r2SCAN+rVV10 predicts that SiAsH [R3m] has a bulk modulus B of 26 GPa. r2SCAN+rVV10 gives InGeTe [R-3m] a formation energy per atom of -0.25 eV per atom. phonons alone in r2SCAN, at 300 K predicts that Hf3O [P-31m] has a r2SCAN electron mean free path at 300 K of 3.9 nm. DFT-r2SCAN gives LaBiTe [P4/nmm] a volume of 33.1 A^3/atom.